Ti$_{3}$Mo$_{2}$Zn, (101) surface slab, roughly 9 Å in thickness, a {310} face of the cubic parent, outermost titanium substituted with zirconium | PBEsol | density of states within about 0.2 eV of the Fermi energy: 1.104 states/eV per atom